DFT results

Formula; Symmetry; Theory; V/N [A^3/atom]
tetragonal BaSr2Ca2F10; #139; DFT (r2SCAN); 15.7
monoclinic Sc4Zr2Co2N; #12; DFT (r2SCAN); 17.8
tetragonal Zn2SeS; #115; DFT (PBEsol); 20.7
Ca7Ni12MnO32; Cm; hybrid DFT (HSE06); 10.8